Crystal & System & Functional & Result \\
\hline
cadmium telluride & cadmium monovacancy next to fluorine at the tellurium position (V$_{Cd}$–F$_{Te}$), charge +1, atom: Te with 1 Te at 2.81 Å and 2 Cd at 2.87 to 2.91 Å, 2.2 Å from the defect & r2SCAN & ground-state Bader charge of Te -0.29 e; defect-induced change in the Bader charge on tellurium 0.31 e \\
gallium arsenide & tellurium at the arsenic position next to magnesium at the gallium position (Te$_{As}$–Mg$_{Ga}$), charge 0, atom: Te with 3 Ga at 2.65 Å and 1 Mg at 2.75 Å, part of the defect & r2SCAN & ground-state Bader charge of Te -0.69 e \\